Q: What does PBEsol on rescaled r2SCAN geometries give for a free-standing (0001) nanofilm (thickness 1.96 nm) of tantalum heminitride (Ta2N) (space group #164) (12 atomic layers, both faces Ta-terminated and cut 1.26 Å above the next N layer, 300 K, current along [1-100]) (remark: not checked against measurements)?
A: The width-normalized ballistic conductance is 16.1 G₀/nm, the G_ballistic/A is 0.639 ×10¹⁵ S/m², the Sharvin conductance per unit area relative to the bulk value is 0.917 and the CRTA conductivity divided by the bulk value at identical τ is 0.652.